| Compound | System | Theory | Remark | Nearest-neighbour Mn–Te distance, charge state 0 [Å] | Mn displacement from the ideal lattice site, charge state 0 [Å] | Nearest-neighbour Mn–Te distance, charge state -1 [Å] | Mn displacement from the ideal lattice site, charge state -1 [Å] | Nearest-neighbour Mn–Te distance, charge state -3 [Å] | Mn displacement from the ideal lattice site, charge state -3 [Å] |
|---|---|---|---|---|---|---|---|---|---|
| 2H-molybdenum(IV) telluride | Mn on the Mo site | HSE06 | this charge state isn't settled | 2.68 | 0.10 | 2.67 | 0.17 | 2.66 | 0.03 |